{"formula": "GaIn2Zr", "sg": "I4/mmm, tetragonal", "xc": "PET-MAD-S 1.6 (machine-learned potential)", "formation enthalpy [eV/atom]": -0.40}
{"formula": "Ru2La", "sg": "Fd-3m, cubic", "case": "with the lattice vectors of LaCo2", "xc": "DFT-PBEsol", "remark": "without LO-TO splitting", "maximum zone-center phonon frequency (no LO-TO splitting) [1/cm]": 375}
{"formula": "Al2CuMn", "sg": "P4/mmm, tetragonal", "xc": "DFT-HSE06", "theoretical band gap [eV]": 0.00}
{"formula": "WRuIr2", "sg": "Cmcm", "xc": "DFT-r2SCAN", "lowest Γ-point phonon frequency excluding acoustic modes (imaginary reported as negative) [1/cm]": 102.9}
{"formula": "B3GaP4", "sg": "P3m1, trigonal", "xc": "DFT-PBEsol", "lowest Γ-point phonon frequency excluding acoustic modes (imaginary reported as negative) [1/cm]": 90.68}
{"formula": "HfZrPt2Ga4", "sg": "Amm2", "xc": "MS0", "V/N [Å^3/atom]": 16.4}
{"formula": "KLiHgS2", "sg": "I-4m2", "xc": "r2SCAN+rVV10", "theoretical direct band gap [eV]": 1.417}
{"formula": "Cd4Br5Cl3", "sg": "Pm", "xc": "r2SCAN+D3(BJ)", "me* [m_0]": 0.32}
{"formula": "Al4YSr", "sg": "I-4m2, tetragonal", "xc": "DFT-PBEsol", "formation enthalpy [eV/atom]": -0.26}
{"formula": "BaErB2O6", "sg": "R-3", "xc": "DFT-PBEsol", "G_VRH [GPa]": 30.92, "Young's modulus E in the Hill approximation [GPa]": 82.48, "c11 [GPa]": 171.9, "c12 [GPa]": 67.53, "c13 [GPa]": 63.19, "c33 [GPa]": 78.92}
{"formula": "Hf2PbCaO6", "sg": "Imm2, orthorhombic", "xc": "DFT-HSE06", "theoretical direct band gap [eV]": 4.669}
{"formula": "Ag4Ti3Sc", "sg": "I4mm, tetragonal", "case": "with the lattice vectors of Zr3ScAg4", "xc": "rev-vdW-DF2", "theoretical band gap [eV]": 0.00}
{"formula": "TiZrAs2O", "sg": "C2/m, monoclinic", "xc": "SevenNet-0 (machine-learned potential)", "formation enthalpy [eV/atom]": -1.46}
{"formula": "BiAgSrBa", "sg": "F-43m, cubic", "case": "ε_biax = +1.5% in the (111) plane", "xc": "PET-OMAD-S (machine-learned potential)", "lowest Γ-point phonon frequency excluding acoustic modes (imaginary reported as negative) [1/cm]": 45.00}
{"formula": "ordered MgTe0.25S0.5Se0.25", "sg": "Pmm2, orthorhombic", "xc": "DFT-PBEsol", "V/N [Å^3/atom]": 25.8}
{"formula": "BaSrPdO2Se", "sg": "I4/mmm", "xc": "DFT-HSE06", "c33 [GPa]": 103.8, "c44 [GPa]": 16.17, "highest phonon frequency at q = 0 for the cell used in the calculation [1/cm]": 706.7, "ν (Hill average)": 0.286, "polycrystalline longitudinal sound velocity [km s⁻¹]": 4.469, "transverse wave speed cT in a polycrystalline solid [km s⁻¹]": 2.445}
{"formula": "In3Rh2", "sg": "P-3m1, trigonal", "case": "uniaxial strain ∥ [0001]: -0.8%", "xc": "HISS", "DOS within ~0.2 eV of EF [states/eV per atom]": 0.499, "total energy per atom referenced to zero strain [meV/atom]": 0.813, "σ_uniaxial (tensile > 0) [GPa]": -1.492}
{"formula": "GaCoRuHf", "sg": "F-43m, cubic", "xc": "DFT-HSE06", "lowest Γ-point phonon frequency excluding acoustic modes (imaginary reported as negative) [1/cm]": 186.2}
{"formula": "Ca2Ir2ZnSi", "sg": "P4mm", "xc": "PET-MAD-S 1.6 (machine-learned potential)", "remark": "without LO-TO splitting", "maximum zone-center phonon frequency (no LO-TO splitting) [1/cm]": 355}
{"formula": "AlN", "sg": "F-43m", "case": "+3% uniaxial strain along [001]", "xc": "DFT-HSE06", "theoretical band gap [eV]": 4.44, "experiment": "unstrained AlN (zincblende, F-43m): band gap = 5.4 eV (298 K)"}
{"formula": "BN", "sg": "P-6m2, hexagonal", "xc": "DFT (LDA)", "ΔE (vs. P63/mmc phase) [meV/atom]": -0.63}
{"formula": "ordered Ag2Si0.5Ge0.5Se2.5S0.5", "sg": "Cm, monoclinic", "xc": "DFT-PBEsol", "formation enthalpy [eV/atom]": -0.18}
{"formula": "CuLiV4C2", "sg": "P-6m2, hexagonal", "xc": "PET-MAD-S 1.6 (machine-learned potential)", "formation enthalpy [eV/atom]": -0.25}
{"formula": "ordered NbAs0.25P0.75", "sg": "C2, monoclinic", "xc": "HSE12s", "V/N [Å^3/atom]": 16.0}